Computed values

* Ti8CO4 [P-4m2], neutral Ti interstitial, 26-atom cell: DFT-LDA N(E) within ~0.4 eV of E_F 0.607 states/eV per atom
* SnPb₄Se₄Te [R3̄m, #166], (112̄0) surface, 6.5 Å thick: r2SCAN meta-GGA electron affinity χ 4.03 eV